When TaNb6In (Pm-3) is calculated with MS2, the DOS within ~0.2 eV of EF is 0.929 states/eV per atom.
When Ca2HfVSb4 (P2/m) (on the lattice of Ca2HfZrSb4) is calculated with rVV10, the DOS within ~0.2 eV of EF is 0.600 states/eV per atom, the spin polarisation near the Fermi level is 60.43 % and the max. atomic spin moment ms is 1.785 μ_B.